DFT results

Within r²SCAN+rVV10, monoclinic (P21/c) Hf0.5Zr0.5O2 with La on 6.25% of the cation sites, Si on 3.12% of the cation sites and compensating vacancies on 1.56% of the O sites (stress-free, one quasi-random Zr15Hf14La2SiO63 cell) is found to have a monoclinic angle of 98.7 degrees and a volume per cation site of 35.48 Å³.
Lu-doped monoclinic HfO₂ (P21/c) with Lu on 12.5% of cation sites and charge-compensating vacancies on 3.12% of O sites (0 GPa, Hf₂₈Lu₄O₆₂ quasirandom supercell, single configuration) was studied in r²SCAN+rVV10, where its monoclinic angle equals 99.3 degrees and its volume per cation site equals 34.86 Å³.
Within r²SCAN+rVV10, Hf₀.₅Zr₀.₅O₂:Al,Sc (P21/c monoclinic), Al on 6.25% and Sc on 6.25% of cation sites, compensating vacancies on 3.12% of O sites (0 GPa, Hf₁₄Zr₁₄Al₂Sc₂O₆₂ quasirandom supercell, single configuration) is found to have a monoclinic angle of 98.8 degrees and a volume per cation site of 34.12 Å³.
Within r²SCAN+rVV10, ZrO₂:La,Si (P21/c monoclinic), La on 6.25% and Si on 3.12% of cation sites, compensating vacancies on 1.56% of O sites (0 GPa, Zr₂₉La₂SiO₆₃ quasirandom supercell, single configuration) (remark: the monoclinic phase is strongly distorted) is found to have a monoclinic angle of 98.8 degrees and a volume per cation site of 35.87 Å³.
Within r²SCAN+rVV10, scandium and niobium co-doped HfO₂, monoclinic P21/c polymorph, 6.25% and 6.25% of cation sites respectively (0 GPa, Hf₂₈Sc₂Nb₂O₆₄ quasirandom supercell, single configuration) is found to have a monoclinic angle of 99.3 degrees and a volume per cation site of 34.03 Å³.
Within r²SCAN+rVV10, Ce-doped monoclinic ZrO₂ (P21/c) with 6.25% of cation sites substituted (εxx = εyy = -1% referred to the polar phase's (001) plane, this phase's own lowest-energy orientation, one SQS realization, Zr₃₀Ce₂O₆₄) is found to have a monoclinic angle of 98.0 degrees, a volume per cation site of 34.86 Å³ and a mean in-plane stress (positive if tensile) of -5.1 GPa.
Within r²SCAN+rVV10, gadolinium and tantalum co-doped ZrO₂, monoclinic P21/c polymorph, 12.5% and 12.5% of cation sites respectively (0 GPa, Zr₂₄Gd₄Ta₄O₆₄ quasirandom supercell, single configuration) is found to have a monoclinic angle of 98.7 degrees and a volume per cation site of 35.30 Å³.
La,F-codoped monoclinic Hf₀.₅Zr₀.₅O₂ (P21/c) with La on 12.5% of cation sites and F on 6.25% of anion sites (0 GPa, Hf₁₄Zr₁₄La₄O₆₀F₄ quasirandom supercell, single configuration) was studied in r²SCAN+rVV10, where its monoclinic angle equals 98.6 degrees and its volume per cation site equals 36.40 Å³.
Cr-doped monoclinic ZrO₂ (P21/c) with Cr on 18.8% of cation sites and charge-compensating vacancies on 4.69% of O sites (0 GPa, Zr₂₆Cr₆O₆₁ quasirandom supercell, single configuration) was studied in r²SCAN+rVV10, where its monoclinic angle equals 98.6 degrees, its volume per cation site equals 34.18 Å³ and its net spin moment of the cell (from a start with parallel spins) equals 18 μB.
monoclinic (P21/c) HfO2 (clamped to the polar phase's (011) plane at -2% biaxial strain, in its own lowest orientation) was studied in r²SCAN+rVV10, where its monoclinic angle equals 96.7 degrees, its volume per cation site equals 34.96 Å³ and its mean in-plane stress (positive if tensile) equals 4.6 GPa.
Within r²SCAN+rVV10, monoclinic (P21/c) Hf0.5Zr0.5O2 with La on 18.8% of the cation sites and compensating vacancies on 4.69% of the O sites (stress-free, one quasi-random Hf13Zr13La6O61 cell) is found to have a monoclinic angle of 97.5 degrees and a volume per cation site of 36.68 Å³.
Al-doped monoclinic Hf₀.₅Zr₀.₅O₂ (P21/c) with Al on 18.8% of cation sites and charge-compensating vacancies on 4.69% of O sites (0 GPa, Hf₁₃Zr₁₃Al₆O₆₁ quasirandom supercell, single configuration) was studied in r²SCAN+rVV10, where its monoclinic angle equals 97.6 degrees and its volume per cation site equals 33.27 Å³.
yttrium and tantalum co-doped HfO₂, monoclinic P21/c polymorph, 6.25% and 6.25% of cation sites respectively (εxx = εyy = 0% referred to the polar phase's (001) plane, this phase's own lowest-energy orientation, one SQS realization, Hf₂₈Y₂Ta₂O₆₄) was studied in r²SCAN+rVV10, where its monoclinic angle equals 98.6 degrees, its volume per cation site equals 34.19 Å³ and its mean in-plane stress (positive if tensile) equals -0.7 GPa.
Within r²SCAN+rVV10, Sr-doped monoclinic HfO₂ (P21/c) with Sr on 3.12% of cation sites and charge-compensating vacancies on 1.56% of O sites (εxx = εyy = +1% referred to the polar phase's (001) plane, this phase's own lowest-energy orientation, one SQS realization, Hf₃₁SrO₆₃) is found to have a monoclinic angle of 98.9 degrees, a volume per cation site of 34.64 Å³ and a mean in-plane stress (positive if tensile) of 3.3 GPa.
Within r²SCAN+rVV10, Hf₀.₅Zr₀.₅O₂:La,Ga (P21/c monoclinic), La on 6.25% and Ga on 6.25% of cation sites, compensating vacancies on 3.12% of O sites (0 GPa, Hf₁₄Zr₁₄La₂Ga₂O₆₂ quasirandom supercell, single configuration) is found to have a monoclinic angle of 97.8 degrees and a volume per cation site of 34.88 Å³.
Within r²SCAN+rVV10, Yb-doped monoclinic Hf₀.₅Zr₀.₅O₂ (P21/c) with Yb on 6.25% of cation sites and charge-compensating vacancies on 1.56% of O sites (0 GPa, Hf₁₅Zr₁₅Yb₂O₆₃ quasirandom supercell, single configuration) is found to have a monoclinic angle of 99.1 degrees and a volume per cation site of 34.94 Å³.